DFT results

r²SCAN+U gives O1-NiO₂ in P3̄m1, No. 164 a formation energy per atom of -0.69 eV atom⁻¹.